Computed values

DFT (PBEsol) predicts that As on In's site in wurtzite InN (space group P63mc) (charge +2) (remark: the host's gap nearly or wholly closes in this functional) has a stretching force constant between As and N (the nearest N) of 9.9 eV/Å² and a stretching force constant between As and N (the 2nd to 4th nearest N) of 9.2 eV/Å².